TiSe2 (Pbcn)
functional: PET-OMAD-S (machine-learned potential)
remark: without LO-TO splitting
top zone-centre optical mode: 311 1/cm

strontium chromium carbide SrCr2C2 (I4/mmm, no. 139)
functional: GGA-PBEsol
remark: without LO-TO splitting
top zone-centre optical mode: 618 1/cm

Ba3BeN2S (P4/mmm)
functional: HSE
remark: without LO-TO splitting
top zone-centre optical mode: 1158 1/cm

Bi4Cd2GeSi (I-4, no. 82)
functional: r²SCAN
remark: without LO-TO splitting
top zone-centre optical mode: 288 1/cm